DFT results

At the PBEsol level, the band of the symmetric C-H stretch of CH3 bonded to Si (3 modes per cell) at the reacting site after the step Si-H* + SiMe3(NMe2) → Si-SiMe3* + HNMe2 on Si(100)-(2×1), with one H on each dimer atom (1.2 nm² cell) (remark: not checked against measurements; the product may have lower forms; rough, from few k-points) shows an absolute IR intensity A per cell (E ∥ surface, both directions summed) of 6.9 km/mol. At the PBEsol level, the band of the O-H stretch of weakly hydrogen-bonded OH bonded to Si (one mode per cell) at the reacting site before the step O-HfCl3* + H2S → O-HfCl2(SH)* + HCl (earlier: HfCl4 binds at O-H and loses Cl as HCl) on low-cristobalite SiO2(101) (single-silanol coverage: 4.9 nm⁻²) (1.6 nm² cell) (remark: not checked against measurements; rough, from few k-points) shows an absolute IR intensity A per cell (E ∥ surface, both directions summed) of 770 km/mol.